DFT results

According to r2SCAN+rVV10, a nickel dopant on an aluminum site in AlSb (remark: this charge state isn't settled) has a distance from the Ni atom to its nearest neighbour, Sb (charge +1) of 2.46 Å and a displacement of the Ni atom from the lattice site (charge +1) of 0.14 Å.